Simulation summary

Formula & Symmetry & Case & Functional & Ionization potential [eV] \\
\hline
GaTaOCl4 & - & atomically thin sheet & HLE17 & 8.88 \\
Pb$_{2}$Sn$_{2}$SSe$_{3}$ & P4mm & (110) face, 6.0-Å-thick slab & sX-LDA & 4.47 \\